{"formula": "alpha-Al2O3", "sg": "#167", "case": "complex of a H interstitial and Al-site Ga, spin-polarized, total moment 0 μB at charge state +1 and 1 μB at charge state 0, not the lowest-energy structure but a metastable one at charge state 0", "xc": "HISS", "remark": "one charge is never the lowest (negative U); such values missed their lab check", "energy released on relaxing charge state +1 from the equilibrium geometry of charge state 0 to its own [eV]": 2.09, "Huang–Rhys factor S for relaxation in charge state +1 from the geometry of charge state 0": 35, "effective phonon energy ħΩ in charge state +1, along the +1/0 configuration coordinate [meV]": 55, "effective phonon energy ħΩ in charge state 0, along the +1/0 configuration coordinate [meV]": 51, "emission FWHM at 0 K for hole capture in charge state 0 [eV]": 0.78}